wurtzite zinc(II) oxide, Mg incorporated on the Zn sublattice paired with Cu incorporated on the Zn sublattice (Mg_{Zn}–Cu_{Zn}), charge +1, spin 1, about C1 symmetry, nucleus: O with 1 Cu at 1.89 Å and 3 Zn at 2.03 to 2.04 Å, 1.89 Å from the atom with the most spin by r2SCAN on HSE06 geometries (remark: in a test radical the isotropic part was over 25% off the all-electron value) => ¹⁷O isotropic hyperfine coupling constant -29.3 MHz, ¹⁷O dipolar hyperfine coupling T (A∥ = a_iso + 2T) -16.8 MHz
alpha-gallium(III) nitride, Ge incorporated on the Ga sublattice paired with Fe incorporated on the Ga sublattice (Ge_{Ga}–Fe_{Ga}), charge 0, spin 2, about C1 symmetry, nucleus: Ga with 4 N at 1.92 to 1.96 Å, 3.15 Å from the atom with the most spin, the higher in isotropic coupling's size of 2 such by hybrid DFT (HSE06) (remark: the isotropic part lacks core polarization) => gallium-69 hyperfine parameter along the principal axis of weakest coupling 9.07 MHz, ⁶⁹Ga principal hyperfine coupling constant (second largest in magnitude) 9.90 MHz, ⁶⁹Ga principal hyperfine coupling constant (largest in magnitude) 11.8 MHz
gaseous Al(allyl)Me2, name: (allyl)dimethylaluminium by G0W0@ωB97X-D3(BJ)//ωB97X-D3(BJ) (remark: not checked against measurements) => binding energy of occupied level 8, counted from the highest, with levels of like energy grouped 16.4 eV, binding energy of occupied level 9, counted from the highest, with levels of like energy grouped 18.7 eV, binding energy of occupied level 10, counted from the highest, with levels of like energy grouped 21.6 eV, binding energy of occupied level 11, counted from the highest, with levels of like energy grouped 21.9 eV, binding energy of occupied level 12, counted from the highest, with levels of like energy grouped 25.4 eV
Si dangling bond (backed by two Si and one O) with added H near the interface of Al-doped HfO2/SiO2 on Si(001), d = 0.6 Å into Si, interface 1: upper Si(001)/SiO2 by HISS (remark: one site in one model; shallow levels aren't counted; a lower structure may be missing) => thermodynamically stable charge state across the entire band gap of Si 0.00 e
diffusion of W along a Σ9 (221)[1-10] symmetrical tilt grain boundary in body-centred cubic Mo by DFT (r2SCAN) (remark: this method missed its lab check) => relative stability of substitutional W (energy above the lowest-energy W state there) 0.00 eV, energy of the W–vacancy complex on Mo sites above the most stable W configuration there 0.58 eV, W interstitial(cy) energy relative to the W ground-state configuration there 0.67 eV
manganese cluster (n = 3) on a bare TaC(100) substrate, most stable configuration found, no reaction with the surface by RPBE (remark: the same calculation in r2SCAN+rVV10 missed its lab check; its magnetic state differs between methods) => Eb/n relative to isolated adatoms (positive = attractive) 0.57 eV, adatom detachment energy (one atom, final state an isolated adatom) 0.78 eV, average binding energy per atom of the supported cluster, free-atom reference (positive = bound) 2.26 eV
Ge(100)-(2×1), with one OH and one H on each dimer, and every OH on the same side of the row, band of the N-C stretch of CH2 bonded to C and N (mixed with the C-C stretch of CH3 bonded to C; rock of CH3 bonded to C; 2 modes per cell) at the reacting site after the step O-H* + Hf(NEtMe)4 → O-Hf(NEtMe)3* + HNEtMe, 1.3 nm² cell by r2SCAN+rVV10 (remark: not checked against measurements; the product may have lower forms) => integrated IR absorption intensity per cell, polarised along the surface normal 2.1 km/mol
BAs (F-43m) with Mg on 1.56% of the B sites (5.7×10²⁰ cm⁻³), periodic array of neutral dopants, at the undoped r2SCAN lattice, no spin-orbit coupling by HSE06 on r2SCAN geometries (remark: this method missed its lab check; the mass is rough, as the band is strongly mixed) => optical effective mass of holes m*_opt 0.421 mₑ, unscreened plasma energy ħω_p 1.37 eV
aqueous-phase splitting of the Ga(OH)2(H2O)-OZn(OH)(H2O)2 cluster at its Ga-O linkage by HF (model for IGZO, ITO and other In, Ga, Zn or Sn oxides), 3 additional explicit water molecules, 1 M etchant, pathway in which the metal first binds the incoming group by ωB97M-V/SMD//B3LYP-D4 (remark: this method missed its lab check; includes the metal's uptake of water; the metal may hold too few waters; forms with a further bridge, which can be much lower, were left out) => free energy of the pre-reaction complex with respect to the isolated reactants at 25 °C -40.0 kJ/mol, first transition-state free energy referenced to the reactants at infinite separation (gallium–fluorine bond formation, 25 °C) -15.0 kJ/mol, relative Gibbs energy ΔG of the intermediate (bond uncleaved, incoming non-water group bound to the metal, 25 °C, separated reactants as zero) -34.0 kJ/mol, Gibbs free energy of TS2 (Ga–O bond cleavage) relative to the separated reactants at 25 °C -3.9 kJ/mol
dissociation of adsorbed RuF5 into adsorbed RuF4 and F on Al-precovered Ru(0001) (13.8 Al atoms per nm²), A = 1.02 nm² by rev-vdW-DF2 (remark: further bonds break past the saddle) => ruthenium-fluorine distance in the activated complex (bond being broken) 2.26 angstrom, imaginary frequency of the transition state (magnitude, rigid slab) 267 cm⁻¹, net Bader charge of the adsorbate at the transition state -3.37 e, change in forward activation energy on including zero-point energy -0.03 eV
amorphous Ga-Zn-O with Ga:Zn = 5:1, O atom (bonded to 3 Ga; 3.35 Å from the defect) at interstitial H (charge -1; as a hydroxyl; nearest metals Ga at 2.3 Å, Ga at 2.3 Å, Zn at 3.0 Å, Ga at 3.0 Å and Ga at 3.1 Å) by HSE06 on r2SCAN geometries (remark: such values missed their lab check; a learned potential made the glass; the structure isn't a minimum in HSE06; metals trap two of the electrons) => NQCC C_Q for ¹⁷O 5.21 MHz
InGaZnO4 (R3m) with Mn on 11.1% of the Zn sites (1.4×10²¹ cm⁻³), crystal with Ga and Zn in separate layers, periodic array of neutral dopants, at the undoped r2SCAN lattice, no spin-orbit coupling by LAK on r2SCAN geometries (remark: not checked against measurements; the valence band edge is ill-defined) => calculated mean energy of the lowest majority-spin impurity band in the gap above the valence band edge 0.51 eV, calculated lower edge of the lowest majority-spin in-gap impurity band relative to the VBM 0.49 eV, calculated maximum energy of the lowest majority-spin defect band in the gap above the valence band edge 0.54 eV, fractional occupation of the lowest-energy majority-spin impurity band in the gap 100 %, fraction on Mn of the lowest majority-spin impurity band in the gap 76 %, weight on atoms neighboring Mn of the lowest majority-spin impurity band in the band gap 14 %